Calculated properties

We ran PBEsol+D3(BJ) on a Ga_Hg center in HgLi2Br4 (P-42m) (1 in 4) (remark: doubtful: it includes the strain energy of another functional's geometry) and found that its ΔE_sub is 0.33 eV.
When a Zn_In center in a sheet of GaInTe2 (1 in 9) is calculated with GGA-PBEsol, the ΔE_sub is 0.70 eV.
We ran SevenNet-0 (machine-learned potential) on a Bi_Cd center in rock-salt CdO (1 in 16) and found that its ΔE_sub is 0.45 eV.
We ran PET-OMat-S (machine-learned potential) on a N_C center (next to 3 Mn and 3 Ti) in Ti3MnC2As2 (P3m1) (1 in 8) and found that its ΔE_sub is -1.09 eV.